Computed values

- La$_2$MnPt$_7$P$_3$ (#119): r2SCAN density of states at the Fermi level with spin-orbit coupling 0.41 per eV per atom, cohesive energy per atom with spin-orbit coupling (SOC) 5.45 eV per atom
- Mn$_3$Ni$_3$Sn$_2$ (#160): r2SCAN density of states at the Fermi level with spin-orbit coupling 0.46 per eV per atom